Calculated properties

Task: estimate the r2SCAN meta-GGA result for a (01-1) slab of Sn₃Be₂Se₃S₃Cl₄ (P-1, #2).
Answer: γ_surf 0.2 J/m2

Q: What does r2SCAN meta-GGA give for the (21-31) surface of Ga3P6N13 (R3m) (remark: may be polar)?
A: The γ_surf is 2.0 J/m2.

Q: What does r2SCAN meta-GGA give for a (101) slab of Zn₄CuNi₃ (I4/mmm, #139) (no spin)?
A: The γ_surf is 1.5 J/m2.

Q: What does r2SCAN meta-GGA give for the (100) surface of ZrNi4Si2 (P42/mnm) (no spin)?
A: The γ_surf is 2.4 J/m2.

Task: estimate the r2SCAN+rVV10 result for a (331) slab of ZrRu₂Ge (Fm-3m, #225).
Answer: γ_surf 2.7 J/m2

Q: What does r2SCAN+rVV10 give for a (010) slab of Ta₂Pb₂O₇ (Cmc2₁, #36)?
A: The γ_surf is 0.7 J/m2.

Task: estimate the r2SCAN+rVV10 result for a (10-14) slab of CdCaS₂ (R-3m, #166).
Answer: γ_surf 0.6 J/m2

Q: What does r2SCAN meta-GGA give for a (113) slab of Al₄GaCoZr (P4/mmm, #123) (no spin)?
A: The γ_surf is 1.6 J/m2.

Q: What does r2SCAN+rVV10 give for a (11-20) slab of MgCaS₂ (P3m1, #156)?
A: The γ_surf is 0.7 J/m2.

Q: What does r2SCAN meta-GGA give for a (100) slab of MoTi₃N₄ (Pm-3m, #221)?
A: The γ_surf is 1.3 J/m2.

Q: What does r2SCAN meta-GGA give for a (10-14) slab of TiAl₆NiO₁₂ (R3, #146)?
A: The γ_surf is 1.8 J/m2.

Task: estimate the r2SCAN meta-GGA result for a (012) slab of IrNiAs₂Se₂ (P2₁, #4) (no spin).
Answer: γ_surf 1.1 J/m2

Task: estimate the r2SCAN meta-GGA result for the (001) surface of TiCuGe (I4/mmm).
Answer: γ_surf 1.6 J/m2

Task: estimate the r2SCAN+U+rVV10 result for the (31-1) surface of Bi2NiMn2O8 (C2/m).
Answer: γ_surf 0.9 J/m2

Task: estimate the r2SCAN meta-GGA result for a (110) slab of Co₂MnSc (Fm-3m, #225).
Answer: γ_surf 1.9 J/m2

Task: estimate the r2SCAN meta-GGA result for a (101) slab of Mg₅TeSe₃S (P2₁, #4).
Answer: γ_surf 0.5 J/m2